First-principles data

Q: What does DFT (PBE) give for orthorhombic NbW2Mo2 (space group Fmmm) (-1% uniaxial strain along [100])?
A: The density of states within about 0.2 eV of the Fermi level is 0.488 states/eV per atom, the energy relative to the unstrained cell is 2.022 meV/atom and the uniaxial stress, positive in tension is -3.677 GPa.

Task: estimate the LAK result for rhombohedral TaNbCN (space group R3m).
Answer: density of states within about 0.2 eV of the Fermi level 0.275 states/eV per atom and mean Fermi velocity 7.979 10⁵ m/s

Task: estimate the DFT (LDA) result for rhombohedral ZrPd4AuZn2 (space group R-3m).
Answer: density of states within about 0.2 eV of the Fermi level 0.555 states/eV per atom

Task: estimate the DFT (PBEsol) result for trigonal WSiC2 (space group P3m1) (+0.5% biaxial strain in the (0001) plane) (remark: doubtful: the average over energy may be far from the value at the Fermi level itself, and can even change the other way).
Answer: density of states within about 0.2 eV of the Fermi level 0.344 states/eV per atom

Task: estimate the r2SCAN+rVV10 result for monoclinic NbPtSe2Te2 (space group P2/m).
Answer: density of states within about 0.2 eV of the Fermi level 0.679 states/eV per atom

Task: estimate the DFT (PBE) result for trigonal WMo2 (space group P-3m1).
Answer: density of states within about 0.2 eV of the Fermi level 0.557 states/eV per atom

Q: What does rev-vdW-DF2 give for hexagonal MoReS4 (space group P-6m2)?
A: The density of states within about 0.2 eV of the Fermi level is 0.590 states/eV per atom, the spin polarisation near the Fermi level is 8.94 % and the largest spin moment on one atom is 0.240 μB.

Task: estimate the DFT (PBE) result for WTiO4 (space group Cmmm).
Answer: density of states within about 0.2 eV of the Fermi level 0.628 states/eV per atom

Q: What does DFT (PBEsol) give for a two-dimensional structure of NiSb2Te4 (+2% biaxial strain in its plane)?
A: The density of states within about 0.2 eV of the Fermi level is 0.912 states/eV per atom.

Task: estimate the DFT (r2SCAN) result for orthorhombic PtNi5Si3 (space group Amm2) (remark: doubtful: it relaxed to a cell whose proportions differ from the given one's by over 8%).
Answer: density of states within about 0.2 eV of the Fermi level 0.227 states/eV per atom

Q: What does DFT (PBEsol) give for TaVN2 (space group Imm2) (-4.5% uniaxial strain along [010], other dimensions held) (remark: doubtful)?
A: The density of states within about 0.2 eV of the Fermi level is 0.133 states/eV per atom.

Task: estimate the PBEsol+SOC result for alpha-tin (space group Fd-3m) (-0.75% biaxial strain in the (001) plane).
Answer: density of states within about 0.2 eV of the Fermi level 0.079 states/eV per atom